Au2(SeO3)2(SeO4) (space group Cmc21), Si on Se's site / the study of a defect (r2SCAN+rVV10, against HSE06's band edges) / ΔH_f of the defect at E_F = E_VBM + E_g/2 in its most favorable growth limit 3.09 eV
Ni4SiB (space group Pnma) / DFT-r2SCAN / volume per atom 9.7 A^3/atom